According to r²SCAN, an O₂Ge≡Ge• centre near the GeO2/Ge(001) interface, model 2 (1.1 Å into the amorphous GeO2 from interface 1, total charge +1, reaction: Ge-H + H on an anion → bare Ge + H2) (remark: one path at one site in one model; the bonds that change differ from those named; not checked against measurements) has an E_rel of the initial state (ref. neutral DB alone, H2(g) and one hole at the Ge VB edge) of -1.24 eV, an energy of the transition state with respect to a lone neutral dangling bond, a free H2 molecule and a hole at the Ge VBM of 0.18 eV and an E_FS relative to isolated DB⁰ + H2(g) + h⁺ at the Ge VBM of -0.31 eV.